Computed values

* orthorhombic AlGa2N3 (Cmc2_1): MACE-MPA-0 (machine-learned potential) mean atomic volume 11.4 Å³/atom
* tetragonal V5MnFe4 (P4/mmm): r2SCAN meta-GGA (remark: doubtful) mean atomic volume 12.9 Å³/atom
* V4Ru4Ir5 (I4/m): r2SCAN meta-GGA mean atomic volume 13.7 Å³/atom
* orthorhombic ordered In0.25Ga0.75As0.5P0.5 (Pmm2): GFN1-xTB (tight binding) mean atomic volume 23.6 Å³/atom
* tetragonal Zr4PtIn3 (P4/mmm): SevenNet-l3i5 (machine-learned potential) mean atomic volume 21.4 Å³/atom
* Bi4Se3S5 (Cm): PET-OMAD-S+D3(BJ) (machine-learned potential) mean atomic volume 23.0 Å³/atom
* rhombohedral ordered Mg0.4Hg0.2Zn0.4Se (R3m): HSE06 hybrid DFT mean atomic volume 25.6 Å³/atom
* Ga4AlAs5 (I-4): DFT (PBEsol) mean atomic volume 23.0 Å³/atom